First-principles data

Compound & Space group & System & Functional & Sb-Te bond length (most elongated bond of this type) under a tensile strain of 0% [Å] & Sb-Te bond length (most elongated bond of this type) under a tensile strain of 1% [Å] & Sb-Te bond length (most elongated bond of this type) under a tensile strain of 2.5% [Å] & Sb-Te bond length (most elongated bond of this type) under a tensile strain of 5% [Å] & Sb-Te bond length (most elongated bond of this type) under a tensile strain of 7.5% [Å] & Sb-Te bond length (most elongated bond of this type) under a tensile strain of 8.8% [Å] \\
\hline
Sb2Te3 & R-3m, No. 166 & tetradymite structure, [0001] tension, transverse and shear stresses relaxed & r2SCAN+rVV10 & 3.172 & 3.174 & 3.176 & 3.180 & 3.182 & 3.183 \\